DFT results

compound; symmetry; theory; calculated energy gap [eV]
In₆GaAs₇; R3m; PBEsol+D3; 0.0